Computed values

HSE06 run on Ag₂SnSe₃ (silver tin selenide) in Cmc2₁, (010) slab, 3.7 Å film finished: E_vac − E_CBM = 3.9 eV
HSE06 run on UN2 in Fm-3m, (111) surface, 15.1 Å film finished: E_vac − E_CBM = 4.4 eV
LDA run on aluminium nitride(110) slab in P4₂/mnm, 5.6 Å film finished: E_vac − E_CBM = 4.4 eV; vs experiment: AlN (P63mc): electron affinity 1.9 eV
vdW-DF-C09 run on Cs2PtF6 in Fm-3m, (110) surface, 12.7 Å film finished: E_vac − E_CBM = 4.0 eV
HISS run on Mn2CoO6, sheet finished: E_vac − E_CBM = 6.5 eV
HSE06 run on caesium hexafluorotitanate(110) slab in Fm-3m, 12.7 Å film finished: E_vac − E_CBM = 2.5 eV
optB88-vdW run on CaZnSbH(11-20) slab in R-3m, 6.5 Å film finished: E_vac − E_CBM = 3.2 eV
PBEsol run on KMnF3 in P21/m, (001) surface, 8.8 Å film (remark: not the ground state) finished: E_vac − E_CBM = 2.4 eV
mBEEF run on zinc telluride(11-20) slab in P6₄22, 11.4 Å film finished: E_vac − E_CBM = 4.4 eV; vs experiment: ZnTe (F-43m): electron affinity 3.5 eV (300 K)
HSE06 run on CaLaAsSe(11-20) slab in R3m, 6.4 Å film finished: E_vac − E_CBM = 2.9 eV
PBEsol run on MgCd₄Te₅ (magnesium cadmium telluride) in R3m, (11-20) slab, 9.2 Å film finished: E_vac − E_CBM = 3.8 eV
HISS run on MgCdO2 in Pmmn, (010) surface, 9.0 Å film finished: E_vac − E_CBM = 2.6 eV
HSE06 run on CaAgF3 in R3c, (11-20) surface, 5.9 Å film finished: E_vac − E_CBM = 2.6 eV
r2SCAN run on pyrite-type lead(IV) oxide(110) slab, 7.6 Å film finished: E_vac − E_CBM = 6.8 eV
r²SCAN+D3(BJ)-ATM run on GaAlSe₃ (gallium aluminum selenide), neutral vacancy on the selenium sublattice (next to 2 Al and 1 Ga) in a sheet, 60-atom cell (remark: doubtful) finished: E_vac − E_CBM = 4.0 eV
r2SCAN run on Al4N3P in P3m1, (11-20) surface, 8.2 Å film finished: E_vac − E_CBM = 3.2 eV
WC run on SrHOBr in P63mc, (11-20) surface, 8.3 Å film finished: E_vac − E_CBM = 1.3 eV
TASK run on Ca2SnSe4 in Pbam, (010) surface, 17.5 Å film finished: E_vac − E_CBM = 4.1 eV
HSE06 run on PbClBr(110) slab in Pnma, 3.9 Å film finished: E_vac − E_CBM = 3.4 eV
HSE06 run on GaSiO₃(10-11) slab in P-31m, 10.1 Å film finished: E_vac − E_CBM = 3.1 eV
PBEsol run on K2HgCl4 in C2/m, (010) surface, 8.3 Å film finished: E_vac − E_CBM = 3.3 eV
r²SCAN+rVV10 run on CrAlF6 in R-3, (11-20) surface, 7.4 Å film finished: E_vac − E_CBM = 6.3 eV
BEEF-vdW run on CrSnO4 in I-4m2, (100) surface, 7.6 Å film finished: E_vac − E_CBM = 5.5 eV
GAM run on AgZnPS₄(100) slab in I-4, 14.2 Å film finished: E_vac − E_CBM = 3.5 eV